DFT results

1. the reaction cyclo[CCCH2CH2CCHCH2CH]* → cyclo[CCCH2CH2CCCH2CH]* + H* on Ir(100): rev-vdW-DF2 (remark: this method missed its lab check) E_a from the adsorbed reactant 0.18 eV
2. reaction Ru(MeCp)2* → Ru(cyclo[C(CH2)CHCHCHCH])(MeCp)* + H* on Ru(0001) precovered with 7.5 O per nm², cell cross-section 1.59 nm^2: optB88-vdW//rev-vdW-DF2 (remark: the same calculation in rev-vdW-DF2 missed its lab check on clean surfaces' barriers; the barrier may be too high, as the path starts above the reactants' lowest state) E_a from the adsorbed reactant 0.99 eV, TS energy shift, covered minus clean surface, gas-referenced 0.29 eV